Calculated properties

PBE+D3(BJ) run on ordered GaTe₀.₂₅Se₀.₅S₀.₂₅ (R3m), +1.2% biaxial strain in the (0001) plane finished: volume per atom = 25.4 Å^3/atom
PBEsol run on rhombohedral Sb, -2% uniaxial strain along [11-20] finished: softest optical mode frequency at q = 0 (negative if unstable) = 82.59 cm^-1
GFN1-xTB (tight binding) run on NbMo₃Se₈ (Pmm2), -3% uniaxial strain along [001] (remark: doubtful: it relaxed to a cell whose proportions differ from the given one's by over 8%) finished: electronic density of states near the Fermi level (within about 0.4 eV) = 0.323 states/eV per atom, elastic strain energy = 6.837 meV atom⁻¹, σ (uniaxial, tension positive) = -3.873 GPa
rev-vdW-DF2 run on CaSn₂ZnSe₄ (P4mm), at 4 GPa finished: cell parameter a = 5.032 Å, c lattice constant = 7.426 Å, crystallographic density Dx = 5.817 g/cm^3, average distance from each atom to its closest neighbor = 2.720 Å, smallest first-neighbour distance of calcium = 2.959 Å, longest Ca bond length in the first coordination shell = 2.959 Å
PBEsol run on Mg₄VN₄ (P4̄3m), +2.4% biaxial strain in the (110) plane finished: electronic density of states near the Fermi level (within about 0.2 eV) = 0.340 states/eV per atom, spin polarization P close to the Fermi level = 99.61 %, maximum atom-resolved spin moment = 0.998 Bohr magnetons, elastic strain energy = 10.75 meV atom⁻¹, half-trace of the in-plane stress tensor (compression negative) = 5.868 GPa
rev-vdW-DF2 run on PbSnS2 (Pmc21) finished: ΔE (vs. C2/m phase) = -9.37 meV atom⁻¹
PBEsol run on YLuSi₂O₇ (C2), +2% uniaxial strain along [001] finished: cell parameter a = 6.748 Å, b lattice parameter = 8.780 Å, c lattice constant = 4.821 Å, crystallographic density Dx = 5.136 g/cm^3, average distance from each atom to its closest neighbor = 1.742 Å, smallest first-neighbour distance of silicon = 1.637 Å
PBEsol run on YNbCoAu (Amm2), +1.5% uniaxial strain along [001] finished: volume per atom = 18.3 Å^3/atom